First-principles data

Heusler Ni2MnSn (Fm-3m), (110) surface, 6.3 Å film by DFT (PBEsol) => mean distance to the nearest neighbour 2.514 Å, distance between the film's outermost nuclei 4.631 Å, shortest distance between two atoms 2.453 Å
Zr<sub>2</sub>Ti<sub>3</sub>Ni<sub>2</sub>(1 1 0) surface (C2/m), 14.3 Å film by r2SCAN meta-GGA => mean distance to the nearest neighbour 2.461 Å, distance between the film's outermost nuclei 12.89 Å, shortest distance between two atoms 2.350 Å
Ag<sub>2</sub>SnSe<sub>2</sub>Te(0 1 0) surface (Cmc2<sub>1</sub>), 7.5 Å film by HSE06 hybrid DFT => mean distance to the nearest neighbour 2.581 Å, distance between the film's outermost nuclei 5.082 Å, shortest distance between two atoms 2.505 Å
Ti<sub>2</sub>VGe<sub>6</sub>(0 0 1) surface (C222), 6.7 Å film by r2SCAN meta-GGA => mean distance to the nearest neighbour 2.612 Å, distance between the film's outermost nuclei 4.576 Å, shortest distance between two atoms 2.585 Å